Task: estimate the PBE+D3(BJ) result for BiSbSe$_{2}$Te (space group P2/m, #10).
Answer: formation energy -0.25 eV per atom

Task: estimate the LDA result for Al2Ga2PAs3 (space group R3m).
Answer: formation energy -0.44 eV per atom